First-principles data

| crystal | space group | system | theory | remark | isotropic ¹¹⁹Sn hyperfine coupling a [MHz] | axial ¹¹⁹Sn hyperfine coupling b (A∥ = a + 2b) [MHz] |
|---|---|---|---|---|---|---|
| rutile SnO2 | P42/mnm | Cd on Sn's site, charge 0, spin 1, about D2h symmetry, nucleus: Sn with 6 O at 2.04 to 2.07 Å, 2.04 Å from the atom with the most spin, mean of 2 alike | PBEsol on HSE06 geometries | the isotropic part lacks core polarization | 101 | 0.77 |